Q: What does rigid-ion Morse (force field) give for tetragonal BaTiO3 (space group P4mm) (-2.4% uniaxial strain along [110]) (remark: doubtful)?
A: The energy relative to the unstrained cell is 5.684 meV/atom and the uniaxial stress, positive in tension is -6.027 GPa.